crystal & symmetry & case & method & remark & result \\
\hline
Na$_{2}$Sc$_{2}$As$_{2}$O & I4/mmm & +3.6% uniaxial strain along [001], other dimensions held & HSE06 & doubtful & calculated band gap E$_{g}$ 0.3 eV \\
SrYAuS$_{3}$ & Cmcm & - & revM11 & - & calculated direct band gap 7.595 eV \\
Ca$_{2}$NbO$_{4}$ & I4/mmm & on the lattice of Sr2NbO4 & PBEsol & - & electronic density of states near the Fermi level (within about 0.2 eV) 0.453 states/eV per atom \\
Be$_{2}$HgZnTeSe$_{3}$ & Cm & -0.8% biaxial strain in the (001) plane & HSE06 & - & calculated band gap E$_{g}$ 1.5 eV \\